Simulation summary

According to ωB97M-V//r²SCAN+rVV10, the etch step (*O)Si(CH3)3 + SF4(g) → (*O)SiF(CH3)2 + CH3(SF3)(g) (SF4 replacing CH3) on methyl-capped low-cristobalite SiO2(101) with 2.4 trimethylsiloxyl groups and 2.4 OH per nm² (1.63 nm² cell) (remark: not checked against measurements; a better way to the gas may need less) has a desorption energy of the gaseous product of 0.62 eV.
According to RPBE//r²SCAN+rVV10, the etch step (*Si)SiF3 + HCl(g) → *SiH + SiClF3(g) (HCl breaking the last Si-Si back bond; once the site has reacted with 2 HF) on Si(100)(2×1)-H, one H atop each dimer atom (1.18 nm² cell) (remark: not checked against measurements; a better way to the gas may need less; other bonds change too; the product probably lies well above its usual form) has a desorption energy of the gaseous product of -0.26 eV.
According to ωB97M-V//r²SCAN+rVV10, the etch step *OH + *OH → *O + H2O(g) (H2O forming from OH and a neighbouring OH; once the site has reacted with 2 HBr) on bare a-HfO2 (1.19 nm² cell) (remark: not checked against measurements; one patch of a glass that a learned potential made) has a desorption energy of the gaseous product of 1.15 eV.
At the rev-vdW-DF2//r²SCAN+rVV10 level, the reaction H* + H* → H2(g) (recombinative desorption) at neighbouring atoms of two dimers in one row (Si-H and Si-H) on otherwise clean Si(001)-(2×1) with one subsurface Ge atom directly below the reaction site (2.36 nm² cell) (remark: not checked against measurements; a bare dimer is flat rather than buckled in some state; includes a rearrangement after desorption) shows a desorption energy of the gaseous product of -0.46 eV.